Simulation summary

compound; case; method; remark; result
beta-SiC; Co_C, charge state +1, off-site Co (interstitial–vacancy-like), free-carrier scattering neglected, defect concentration 1×10²⁰ cm⁻³; HSE06 (partly with r2SCAN force constants) + T-matrix and Boltzmann transport; "the same calculation in r2SCAN missed its lab check on dopants that give free carriers; may not be converged in the phonon mesh; from a small supercell, whose images affect the defect strongly; rough, as a distortion around the defect is nearly unstable"; phonon thermal conductivity at 300 K with the defect's mass mismatch but unchanged force constants 277 W/(m·K)
CH3C(N)N adsorbed on Al/Co-terminated CoAl(110); -; rev-vdW-DF2; -; "Bader charge on the adsorbate (net) -2.10 e; Δφ on adsorption at 0.91 nm² per adsorbate -0.52 eV; highest adsorbate normal-mode frequency (harmonic approximation) 3036 cm⁻¹"
an extra Na atom in amorphous SiBCN with 8% H; charge +1, mean over cells; PBEsol on r2SCAN geometries; "not checked against measurements; the glass is a bond-switching model; the guest binds to a flaw of the glass in some cells"; migration barrier over 10 Å from the lowest-energy site 0.97 eV
non-crystalline SiCN hydrogenated to 39 at.% H (cell formula Si₃₆N₂₂C₂₈H₅₄); one H2 molecule; PBE0-D3(BJ) on r2SCAN+rVV10 geometries; "not checked against measurements; the glass is a bond-switching model; in some cells what the saddle joins is unconfirmed, or the top is approximate, as no saddle converged"; "median permeation barrier over 5 cells (highest point on the lowest-barrier path through the glass, relative to the free gas) 0.07 eV; activation energy for diffusion, from the most stable site to the top of the easiest path through the glass (median of 5 cells) 0.22 eV"
Ir on Pt's site beside a vacancy of S in free-standing monolayer 1T-PtS2; -; rev-vdW-DF2; not checked against measurements; formation energy when neutral (from fcc Ir, fcc Pt and α-S) 2.37 eV
Si on the Ti sublattice at the (113) twin in C54 TiSi₂; 2.79 solute atoms per nm², with a the shortest axis and c the longest; r2SCAN meta-GGA; -; "minimum Si-Si internuclear distance 2.51 Å; d_min(Si-Ti) 2.64 Å; net atomic charge of the Si solute from Bader analysis -0.28 e; solute-induced expansion normal to the boundary (relative to the clean boundary) -0.04 Å"
R3m-phase InGaZnO₄ doped on the O site at Se/(Se + O) = 2.78 at.% (1.4×10²¹ Se atoms/cm³); crystal with Ga and Zn in separate layers, periodic array of neutral dopants, site beside 1 Ga and 3 Zn, at the undoped r2SCAN lattice, site symmetry m, no spin-orbit coupling; TASK on r2SCAN geometries; "not checked against measurements; another form is close in energy, and other methods may prefer it; the valence band edge is ill-defined"; "calculated mean energy of the in-gap dopant band (VBM = 0) 0.27 eV; calculated bottom of the impurity band in the band gap, measured from the valence band maximum 0.03 eV; calculated E_top − E_VBM for the impurity band in the gap 0.49 eV; occupancy of the in-gap impurity band 100 %; projection of the in-gap impurity band onto the Se atom 32 %; degree of localisation of the in-gap impurity band on the atoms neighbouring Se 19 %"
Si-O hydrolysis aided by H₂PO₄⁻ (aqueous, SiO₂ modeled as the cluster Si(OH)F₂-OSiH₃); 3 extra explicit H2O, [etchant] = 1 M, associative alternative to the lowest pathway found; LC-ωPBE-D3(BJ)/SMD//B3LYP-D4; this method missed its lab check; Gibbs energy of activation at 25 °C taken as the largest increase from the reactants or any preceding minimum 41.1 kJ/mol
gas-phase addition of BH₃ to MoO₂I₂ to form MoH(O)(BH₂O)I₂; -; r2SCAN-D4//ωB97X-D3(BJ); "not checked against measurements; one step's saddle wasn't found in DFT"; relative enthalpy ΔH of the singlet TS in step 2 of 2 at 298 K (separated reactants as zero) -60.4 kJ/mol
AlN(101̄0) with all Al on-top sites singly occupied by NH₂ and all N on-top sites by H; "band of the Mo-N stretch of NH bonded to Al and Mo (mixed with the Al-N stretch of NH bonded to Al and Mo; bend of NH bonded to Al and Mo; one mode per cell) at the reacting site after the step N-H* + MoO2Cl2 → N-MoO2Cl* + HCl, slab model with a cell area of 0.9 nm²"; rev-vdW-DF2; "not checked against measurements; the product may have lower forms"; infrared band strength per cell for out-of-plane polarisation 48 km/mol
Ne + Ti system (two neutral atoms in free space); lab energies for Ne on stationary Ti, classical scattering off the repulsive wall of the lowest electronic state found; scalar-relativistic r2SCAN; not checked against measurements; "elastic stopping cross section at 142 eV 152 eV Å²; elastic stopping cross section at 426 eV 243 eV Å²; elastic stopping cross section at 1422 eV 389 eV Å²; elastic stopping cross section at 4265 eV 493 eV Å²"
α-cristobalite SiO2(101) with 4.9 single silanols per nm²; etch step (*O)3SiF + CF4(g) → (*O)2SiF2 + *OCF3 (CF4 breaking the Si-O back bond), 1.63 nm² cell; transition-state theory on RPBE//r2SCAN+rVV10; r2SCAN+rVV10 missed its lab check on barriers; "log10(r/s⁻¹) for barrier crossing per vacant site from the gas at 1 Torr and 25 °C -64.0; log10(r/s⁻¹) for barrier crossing per vacant site from the gas at 1 Torr and 250 °C -35.6; log10(r/s⁻¹) for barrier crossing per vacant site from the gas at 1 Torr and 600 °C -20.3"
single water molecule incorporated molecularly or as two hydroxyl groups in amorphous indium gallium zinc oxide (In:Ga:Zn = 2:1:3); averaged over sites lining the voids; HISS; "a learned potential made the glass; not checked against measurements, and a related check on crystals missed"; reaction energy for dissociation of the molecule into two hydroxyls -0.99 eV
reaction H₂O + [BF₃(OH)]⁻ = HF + [BF₂(OH)₂]⁻ (aqueous, as written); un-ionized molecules at 1 M in pure water, without explicit solvation; ωB97M-V/C-PCM//B3LYP-D4; ωB97M-V favors borates' fluorination far too much, to judge by measurements; ΔG_rxn at 25 °C 53.0 kJ/mol
a single Pt adatom on Si(111), with one H on each top Si atom; -; GGA-PBEsol; "the same calculation in r2SCAN+rVV10 missed its lab check on barriers; it lies within the top layers, so is no ordinary adatom"; minimum activation energy for surface diffusion by hopping 0.861 eV
gaseous Htriaz; name: 1,3-diisopropyltriazene; ωB97X-D3(BJ); -; zero point energy (ZPE) 5.896 eV